First-principles data

DFT-r2SCAN run on NbTiS3 in P3m1 (remark: the magnetic order is undecided) finished: maximum local magnetic moment = 0.64 Bohr magnetons, saturation magnetisation μ_0M_s = 0.00 T, absolute spin polarisation at the Fermi level = 0.00 %, energy gain of the FM state over the most stable alternative spin configuration = 0.0 meV per magnetic atom
r2SCAN+rVV10 run on AlBPN(10-11) slab in R3m (remark: may be polar) finished: E_surf = 2.10 J/m^2
r2SCAN with the gap of HSE06, with independent particles run on BaFe2OS2 in Pmmn finished: film extinction coefficient at 193 nm = 0.73, film n at 193 nm = 2.14
DFT-r2SCAN run on TaHfKRbON3 in Pbca finished: calculated density = 5.85 g/cm³, formation energy with respect to competing phases = 65 meV per atom, crystal binding energy relative to isolated atoms = 5.72 eV per atom
r2SCAN+rVV10 run on Cd2Hg13As8Cl12 in P2_1/c finished: G-modulus = 15 GPa, elastic modulus (E) = 40 GPa
AMSET without the carriers' screening of phonons (r2SCAN's bands fitted to HSE06's, with spin-orbit coupling) run on Ga12HgCs4Sb6P4 in I-42m finished: μe (AMSET, 900 K) = 51 cm²/(V s), peak n-type thermoelectric power factor S²σ at 900 K from AMSET = 42.0 μW/(cm K²), Seebeck coefficient calculated with AMSET at 900 K and an electron concentration of 10¹⁹ cm⁻³ = -441 μV/K, maximum n-type thermoelectric figure of merit at 900 K for an assumed κL = 1.99, electron drift mobility along the second-best axis at T = 900 K from AMSET = 53 cm²/(V s), Fröhlich scattering rate for electrons in the pristine material at 900 K = 65.6 per ps
DFT-r2SCAN run on CsAgIn2Te4 in P3121 finished: bulk elastic modulus = 22 GPa
DFT-r2SCAN run on MoWY2B8 in Pmc2_1 finished: bulk elastic modulus = 225 GPa
HSE06+D3 run on Ge2Sb2Te2S3 in P-3m1 finished: computed min. direct gap = 0.19 eV, calculated density = 5.79 g/cm³, formation energy with respect to competing phases = 79 meV per atom
r2SCAN+rVV10 run on Zn2Sn5As8 in P-42m finished: cell volume per atom = 26.2 Å³ per atom
r2SCAN, with a core hole run on Fe13Mn17O40 in P-1 finished: mean EB(O 1s) with the core hole included = 529.59 eV, site-to-site spread in O 1s binding energy (max − min) = 0.40 eV
r2SCAN+rVV10 run on AuGeSiP3 in Cc, (101) surface finished: E_surf = 0.75 J/m^2
r2SCAN+U run on SnCu6O8 in Fm-3m finished: cell volume per atom = 12.8 Å³ per atom
Boltzmann equation in PET-MAD, on a structure that the potential relaxed and DFT didn't run on LiLuFeH6 in F-43m, temperature: 300 finished: mean LTC at 300 K (phonon Boltzmann equation, machine-learned force field) = 4.17 W/m·K, BTE-calculated κ_latt in the direction of easiest heat flow at 300 K (ML interatomic potential) = 4.17 W/m·K, smallest principal value of the MLIP-based BTE lattice thermal conductivity tensor at 300 K = 4.17 W/m·K, lattice thermal conductivity anisotropy ratio κ_max/κ_min at 300 K (BTE, machine-learned potential) = 1.00, MLIP-BTE average κ_lat at 300 K with no isotope scattering = 4.19 W/m·K, mean relative phonon linewidth at 300 K (BTE, machine-learning potential) = 3.90 %
DFT-r2SCAN run on InCdNi2 in Fm-3m, spin-orbit: if heavy finished: logarithmic average phonon frequency ω_log in r2SCAN, including any spin-orbit correction = 10.8 meV, product λ⟨ω²⟩ of EPC constant and mean square phonon frequency = 52 meV²
DFT-r2SCAN run on NiMgLi3O2F3 in P4/nmm finished: computed band gap = 2.73 eV
DFT-r2SCAN run on Cd3Ag in Pmmn finished: √⟨v_F²⟩ = 14.49 10⁵ m/s, intraband plasma frequency for a-axis polarisation = 8.04 eV, b-axis plasma frequency = 8.28 eV, ωp,c = 7.83 eV
DFT-r2SCAN run on ScLaSiO in P4/nmm finished: G-modulus = 31 GPa, elastic modulus (E) = 81 GPa
HSE06, with r2SCAN's spin-orbit correction run on chalcopyrite CdSiSb2, wavelength: 850, thickness: 800, diameter: 10, bias: 2.8, gap: HSE06, bands: hse06 finished: computed bandgap of the photodiode absorber = 0.80 eV
DFT-r2SCAN run on VCuLi2O4(010) slab in Pmn2_1 finished: ionization energy = 3.87 eV
r2SCAN+rVV10 run on RhNbGe in Pnma (remark: without scattering by electrons; metallic, and in good metals electrons carry most of the heat; the lattice part leaves out scattering by electrons, so may be too high) finished: r2SCAN phonon thermal conductivity in the a direction at 300 K from Boltzmann transport theory = 10.53 W/m·K, lattice thermal conductivity along the b axis at 300 K (BTE, r2SCAN) = 9.15 W/m·K, phonon thermal conductivity along the c axis at 300 K from r2SCAN Boltzmann transport calculations = 10.52 W/m·K, lattice contribution to the thermal conductivity at 300 K (directional average, single isotope per element, r2SCAN + BTE) = 10.15 W/m·K, maximum directional lattice thermal conductivity at 300 K from the Boltzmann transport equation with r2SCAN = 10.53 W/m·K
r2SCAN, from the optical spectrum run on Ti3O2NF3 in Cmmm finished: plasma frequency of the conduction electrons = 3.77 eV
r2SCAN+U run on Fe2Sr3O5Cl2 in I4/mmm finished: G-modulus = 45 GPa, elastic modulus (E) = 112 GPa
DFT-r2SCAN run on ULi5S5 in C2/m finished: cell volume per atom = 20.0 Å³ per atom
DFT-r2SCAN run on IrRhTaYSb2(100) slab in I2_12_12_1 finished: E_surf = 1.63 J/m^2
DFT-r2SCAN run on Al4Li3AsS6 in R3, temperature: 300 finished: maximum directional lattice thermal conductivity at 300 K from the Boltzmann transport equation with r2SCAN = 19.38 W/m·K, lattice contribution to the thermal conductivity at 300 K (directional average, single isotope per element, r2SCAN + BTE) = 19.45 W/m·K, Γ_4ph/Γ_total of heat-carrying phonons at 300 K (r2SCAN, BTE) = 8.6 %, phonon mean free path at 50% cumulative lattice thermal conductivity at 300 K (BTE, r2SCAN) = 238.7 nm, r2SCAN phonon thermal conductivity in the a direction at 300 K from Boltzmann transport theory = 19.38 W/m·K, lattice thermal conductivity along the b axis at 300 K (BTE, r2SCAN) = 19.38 W/m·K
DFT-r2SCAN run on WMgHoLiN4 in Pc finished: calculated density = 6.71 g/cm³, formation energy with respect to competing phases = 16 meV per atom
DFT-HSE06 run on BaZnO4 in F222 finished: magnetization M = 0.00 μ_B/atom
DFT-r2SCAN run on Ti4MgO3 in R-3m finished: cell volume per atom = 11.4 Å³ per atom
DFT-r2SCAN run on CdBa2SbO6 in Fm-3m finished: bulk elastic modulus = 98 GPa
r2SCAN+rVV10 run on ZnGeAs2 in Pmc2_1 finished: E_form = -0.19 eV per atom [expt.: ZnGeAs2 (I-42d): formation enthalpy -0.19 eV/atom]
DD-RSH-CAM with spin-orbit coupling run on PtKRb in Pnma finished: computed lowest direct band-to-band transition energy minus band gap in DD-RSH-CAM = 0.00 eV